DFT results

Task: estimate the PBEsol on HSE06 geometries result for a Zr–Sc defect pair (ZrHf–ScHf) in HfO2 (Pca2_1) (charge 0, spin 1/2, about C1 symmetry, nucleus: Zr with 7 O at 2.02 to 2.29 Å, part of the defect, 3.73 Å from the atom with the most spin) (remark: the electron may be partly the host's own; the isotropic part lacks core polarization).
Answer: b(⁹¹Zr) (axial hf coupling, A∥ = a + 2b) -0.06 MHz

Q: What does TASK give for an In vacancy near the interface of pseudomorphic In0.5Ga0.5As on InP(001) (0.8 Å into the InP from interface 1, at a site bonded to 2 As + 2 P) (remark: one site in one model; one charge is only metastable; the defect moves or rebonds away from this site; the same calculation in HSE06 missed its lab check)?
A: The +3/+2 CTL relative to the In0.5Ga0.5As VBM is -0.01 eV.

Task: estimate the optB88-vdW//rev-vdW-DF2 result for the reaction HCOOH* → CHOH* + O* on Mo(321) precovered with 1.2 PhEt per nm² (1.67 nm² cell, PhEt: ethylbenzene) (remark: not checked against measurements).
Answer: ΔE of reaction with adsorbates at infinite separation -1.20 eV

Q: What does DD-PBE0 on HSE06 geometries give for a La–F defect pair (LaAl–FO) in alpha-Al2O3 (R-3c) (charge 0, spin 1/2, about C1 symmetry, nucleus: La with 9 O at 2.15 to 3.05 Å and 1 F at 2.22 Å, part of the defect, 3.09 Å from the atom with the most spin) (remark: this charge is never the stable one)?
A: The Voronoi spin population of the atom is 0.188 electrons.